Simulation summary

With HISS, we obtain for the (100) surface of EuAu2Ge2 in I4/mmm (6.6 Å film) (remark: doubtful: it includes the strain energy of another functional's geometry) a surface energy of 0.91 J/m².
Calculations on the (1 1 0) facet of MnRhNiGa in F-43m (6.2 Å slab) with MACE-MPA-0 (machine-learned potential) yield a surface energy of 1.52 J/m².
Calculations on the (100) surface of Mg2Zn3S5 in Imm2 (7.7 Å film) with r²SCAN yield a surface energy of 0.58 J/m².
With r²SCAN, we obtain for the (0 0 1) facet of Zr2Ni7 in C2/m (17.9 Å slab) a surface energy of 2.38 J/m².
Calculations on the (0001) facet of TaAlSi in P3212 (13.5 Å slab) with GGA-PBEsol yield a surface energy of 2.18 J/m².
With HSEsol, we obtain for the (11-20) facet of LaY4Se5 in R-3m (6.1 Å slab) (remark: doubtful: it includes the strain energy of another functional's geometry) a surface energy of 0.98 J/m².
With HSE, we obtain for the (0 1 0) facet of Ti5WGe2Si2 in Cmmm (6.5 Å slab) (remark: doubtful: it includes the strain energy of another functional's geometry) a surface energy of 1.43 J/m².
With PET-OMAD-S (machine-learned potential), we obtain for the (1 1 0) facet of NaAgC2 in P4/mmm (7.9 Å slab) a surface energy of 0.16 J/m².
With r²SCAN, we obtain for the (1 1 0) facet of TaMoN in P4/nmm (8.7 Å slab) a surface energy of 2.57 J/m².
With HSE, we obtain for the (11-20) facet of In3Se in R-3m (3.9 Å slab) (remark: doubtful: it includes the strain energy of another functional's geometry) a surface energy of 0.31 J/m².
Calculations on the (110) surface of HfTi3C2N2 in P4mm (8.7 Å film) with HISS (remark: doubtful: it includes the strain energy of another functional's geometry) yield a surface energy of 1.41 J/m².
With HSE, we obtain for the (001) surface of NbVMo3 in Cmcm (8.8 Å film) (remark: doubtful: it includes the strain energy of another functional's geometry) a surface energy of 2.94 J/m².